Q: What does r2SCAN+rVV10 give for SnP2S6 [C2, #5]?
A: The formation energy is -0.35 eV/atom.

Q: What does PBEsol give for cubic SrWO3?
A: The formation energy is -2.46 eV/atom.

Q: What does HSE06 give for rock-salt lithium chloride?
A: The formation energy is -1.95 eV/atom.
Experimentally, LiCl (Fm-3m) has a formation enthalpy of -96 kcal/mol (NaCl structure, 298 K).

Task: estimate the r²SCAN result for LiMgPtSb [F-43m, #216].
Answer: formation energy -0.66 eV/atom